As measured, GaCl3 (phase not stated) has a cohesive energy of 2.97 eV per atom (heats of formation). According to diffusion Monte Carlo, GaCl3 (gallium chloride) (C2/m, no. 12) (r2SCAN+rVV10 optimized structure) has an atomization energy per atom of 3.17 eV per atom.
According to r2SCAN, cattierite (cobalt disulphide) has an atomization energy per atom of 4.01 eV per atom.
In experiments on GaF3 (R-3c), the cohesive energy is 4.35 eV per atom (heats of formation). According to r2SCAN, GaF3 (R-3c) has an atomization energy per atom of 4.23 eV per atom.
According to r2SCAN, dolomite calcium magnesium dicarbonate has an atomization energy per atom of 5.93 eV per atom.
At the r2SCAN level, In4Ba5Te4S7 (Imm2, no. 44) shows an atomization energy per atom of 4.04 eV per atom.
According to r2SCAN, zircon-type europium(III) vanadate has an atomization energy per atom of 6.02 eV per atom.
According to r2SCAN, monoclinic lithium zirconium oxide (C2/c, no. 15) has an atomization energy per atom of 5.85 eV per atom.
At the RPA level, PbPt (P63/mmc, no. 194) (structure relaxed at the r²SCAN level) shows an atomization energy per atom of 4.56 eV per atom.